When monoclinic Al2GaIn3N6 (space group Cm, #8) (under biaxial strain of +2% in the (100) plane, other dimensions fixed) is calculated with GGA-PBE, the mean electron mass is 0.10 m_e.

When Cd3ZnF8 (space group Cmmm) is calculated with GGA-PBE, the mean electron mass is 0.43 m_e.

We ran non-SCC DFTB+LJ (tight binding) on h-BN (uniaxially strained by -2.4% along [1-100], zero transverse strain) and found that its mean electron mass is 0.55 m_e.

We ran GGA-PBE on orthorhombic MoW3S8 (space group Imm2, #44) ((010) biaxial strain, ε = -1%) (remark: doubtful) and found that its mean electron mass is 0.52 m_e.

When cubic double perovskite NbYBa2O6 is calculated with GGA-PBE, the mean electron mass is 0.62 m_e.

We ran RPBE on ScInO3 (space group C2/m) (on the lattice of ScGaO3) and found that its mean electron mass is 0.41 m_e.

We ran GFN1-xTB (tight binding) on an isolated sheet of MoW2S4Se2 (biaxial in-plane strain ε = +2%) and found that its mean electron mass is 0.45 m_e.

We ran DFT-LDA on monoclinic AlGa7P3As5 (space group Cm, #8) and found that its mean electron mass is 0.05 m_e.

We ran GGA-PBEsol on monoclinic SnSiO4 (space group P2_1/c, #14) ((001) biaxial strain, ε = +1.2%) and found that its mean electron mass is 0.28 m_e.

We ran GGA-PBEsol on hexagonal SnC (space group P6_3mc, #186) (under biaxial strain of +3% in the (0001) plane, other dimensions fixed) and found that its mean electron mass is 0.06 m_e.

When monoclinic Sn3Si5 (space group C2/c, #15) (uniaxially strained by -3.6% along [100], zero transverse strain) is calculated with DFT-LDA (remark: doubtful: the gap is so narrow that the bands may be inverted), the mean electron mass is 0.26 m_e.

We ran rSCAN on β-Zn2V2O7 (space group C2/m) (-2.4% uniaxial strain along [100]) and found that its mean electron mass is 1.47 m_e.